With DFT (r2SCAN), we obtain for Mo4SeTe7 [No. 156] (remark: doubtful: it includes the strain energy of another functional's geometry) an enthalpy of formation of -0.36 eV per atom.